- molybdenum selenide (MoSe₂), 2D slab, +1% in-plane uniaxial strain perpendicular to the shortest lattice vector: PET-OMAD-S (machine-learned potential) (remark: without LO-TO splitting) highest-frequency Γ mode without LO–TO splitting 356 1/cm